{"formula": "ordered In0.5Ga0.25Al0.25As", "sg": "Pmm2, No. 25", "case": "lattice parameters set to In2GaAlSb4 values", "xc": "PET-OMAD-S (machine-learned potential)", "lowest zone-center optical phonon frequency (negative if imaginary) [cm^-1]": 56.13}
{"formula": "Ba3HfTi2O9", "sg": "Cmm2, No. 35", "xc": "MACE-MPA-0 (machine-learned potential)", "lowest zone-center optical phonon frequency (negative if imaginary) [cm^-1]": 54.43}
{"formula": "TaRu", "sg": "P4/mmm, No. 123", "xc": "RPBE", "lowest zone-center optical phonon frequency (negative if imaginary) [cm^-1]": 137.4}
{"formula": "GaAlP2", "sg": "P3m1", "case": "at 1 GPa", "xc": "GFN1-xTB (tight binding)", "lowest zone-center optical phonon frequency (negative if imaginary) [cm^-1]": 80.94}
{"formula": "BaCaZr2O6", "sg": "Pmm2", "xc": "rigid-ion Morse (force field)", "lowest zone-center optical phonon frequency (negative if imaginary) [cm^-1]": -104.1}
{"formula": "SnSeTe", "case": "isolated sheet", "xc": "DFT (LDA)", "lowest zone-center optical phonon frequency (negative if imaginary) [cm^-1]": 82.32}
{"formula": "WS2", "case": "sheet", "xc": "DFT-PBEsol", "lowest zone-center optical phonon frequency (negative if imaginary) [cm^-1]": 295.5}
{"formula": "β-BaCu2S2", "case": "-1% uniaxial strain parallel to [100]", "xc": "DFT-PBEsol", "lowest zone-center optical phonon frequency (negative if imaginary) [cm^-1]": 77.24}
{"formula": "HfTaSi2", "sg": "Pmmm", "xc": "MACE-MPA-0 (machine-learned potential)", "lowest zone-center optical phonon frequency (negative if imaginary) [cm^-1]": -92.19}
{"formula": "SiGe", "sg": "Fmmm", "xc": "PET-MAD-S 1.6 (machine-learned potential)", "lowest zone-center optical phonon frequency (negative if imaginary) [cm^-1]": 126.7}
{"formula": "TaPd3", "sg": "Pm-3m, No. 221", "xc": "PET-OMat-S (machine-learned potential)", "lowest zone-center optical phonon frequency (negative if imaginary) [cm^-1]": 96.17}
{"formula": "rutile germanium dioxide", "case": "+1.6% uniaxial strain parallel to [100]", "xc": "DFT-PBEsol", "lowest zone-center optical phonon frequency (negative if imaginary) [cm^-1]": 149.6}
{"formula": "ordered Ge0.5Sn0.5O", "sg": "P4mm, No. 99", "xc": "rVV10", "lowest zone-center optical phonon frequency (negative if imaginary) [cm^-1]": 39.98}
{"formula": "TeSe3", "sg": "P4/mmm, No. 123", "case": "+1.6% strain along [001], no Poisson relaxation", "xc": "DFT-PBEsol", "lowest zone-center optical phonon frequency (negative if imaginary) [cm^-1]": 58.76}
{"formula": "KO3Br", "sg": "R3m, No. 160", "case": "+0.8% uniaxial strain parallel to [1-100]", "xc": "DFT-PBE", "lowest zone-center optical phonon frequency (negative if imaginary) [cm^-1]": 68.30, "mean electronic dielectric constant ε∞": 2.716, "n∞ (orientational average)": 1.648, "experiment": "unstrained KO3Br (rhombohedral, R3m): refractive index = 1.54 (single crystal, at 589 nm, along c)"}
{"formula": "RhCoAl2", "sg": "Fm-3m, No. 225", "xc": "SevenNet-0 (machine-learned potential)", "lowest zone-center optical phonon frequency (negative if imaginary) [cm^-1]": 132.8}
{"formula": "Hf3GeSi2N8", "sg": "Pm, No. 6", "xc": "PET-MAD-S 1.6 (machine-learned potential)", "lowest zone-center optical phonon frequency (negative if imaginary) [cm^-1]": -127.6}
{"formula": "ordered Ga0.75Al0.25As", "sg": "P3m1, No. 156", "xc": "DFT-PBEsol", "lowest zone-center optical phonon frequency (negative if imaginary) [cm^-1]": 47.11}
{"formula": "Zr2CN", "sg": "P4/mmm, No. 123", "case": "+1.5% uniaxial strain parallel to [100]", "xc": "DFT-PBEsol", "lowest zone-center optical phonon frequency (negative if imaginary) [cm^-1]": 212.4}
{"formula": "SnSi4Ge5", "sg": "R3m", "xc": "MACE-MPA-0 (machine-learned potential)", "lowest zone-center optical phonon frequency (negative if imaginary) [cm^-1]": 44.14}
{"formula": "ordered AlP0.5As0.5", "sg": "R3m, No. 160", "case": "-1.5% uniaxial strain parallel to [0001]", "xc": "DFT-PBEsol", "lowest zone-center optical phonon frequency (negative if imaginary) [cm^-1]": 82.76, "mean electronic dielectric constant ε∞": 8.879}
{"formula": "ordered Ge0.5Sn0.5TiO3", "sg": "P4/mmm, No. 123", "xc": "MACE-MPA-0 (machine-learned potential)", "lowest zone-center optical phonon frequency (negative if imaginary) [cm^-1]": -234.2}
{"formula": "Fe2CoPtB4", "sg": "Pm", "xc": "PET-OMat-S (machine-learned potential)", "lowest zone-center optical phonon frequency (negative if imaginary) [cm^-1]": 126.2}
{"formula": "Na12In2CuAgO8", "sg": "Amm2, No. 38", "xc": "MACE-MPA-0 (machine-learned potential)", "lowest zone-center optical phonon frequency (negative if imaginary) [cm^-1]": 35.32}
{"formula": "vacancy-ordered double perovskite cesium hafnium chloride", "xc": "DFT-PBEsol", "lowest zone-center optical phonon frequency (negative if imaginary) [cm^-1]": 51.44}
{"formula": "AgCuSn8", "sg": "C222, No. 21", "xc": "PET-MAD-S 1.6 (machine-learned potential)", "lowest zone-center optical phonon frequency (negative if imaginary) [cm^-1]": 27.10}
{"formula": "ordered AlP0.5Sb0.5", "sg": "R3m, No. 160", "case": "P = 8 GPa", "xc": "DFT (LDA)", "lowest zone-center optical phonon frequency (negative if imaginary) [cm^-1]": 50.69}
{"formula": "RbYAg8", "sg": "C2/m, No. 12", "xc": "DFT-PBE", "lowest zone-center optical phonon frequency (negative if imaginary) [cm^-1]": 17.74}
{"formula": "ScHf2V", "sg": "Pmm2, No. 25", "xc": "PET-OMat-S (machine-learned potential)", "lowest zone-center optical phonon frequency (negative if imaginary) [cm^-1]": 55.78}
{"formula": "InAgO", "sg": "P4/mmm, No. 123", "xc": "DFT-PBEsol", "lowest zone-center optical phonon frequency (negative if imaginary) [cm^-1]": -81.27}
{"formula": "δ-TiCu", "case": "+1.2% uniaxial strain parallel to [100]", "xc": "DFT-PBEsol", "lowest zone-center optical phonon frequency (negative if imaginary) [cm^-1]": 201.8}
{"formula": "AlYO3", "sg": "P3m1, No. 156", "xc": "PET-OMAD-S+D3(BJ) (machine-learned potential)", "lowest zone-center optical phonon frequency (negative if imaginary) [cm^-1]": 146.4}